Calculated properties

Crystal	Theory	Remark	Hopping activation energy on the upper side of the step, on the terrace [eV]	Edge-diffusion activation barrier at the lower step edge (hop mechanism) [eV]	Interlayer hopping barrier Ea, upper step edge → lower terrace [eV]	Step-edge (Ehrlich–Schwoebel) barrier for interlayer hopping, descent saddle minus terrace saddle [eV]	Step-descent barrier by exchange, from the upper step edge [eV]	ES barrier for descent by exchange, E_saddle(step) − E_saddle(terrace) [eV]
lone copper adatom at an A step on Cu(111) whose edge has aluminum in every second site	RPBE	the same calculation in r2SCAN+rVV10 missed its lab check on barriers; the added element's arrangement is assumed	0.051	0.369	0.224	0.133	0.242	0.151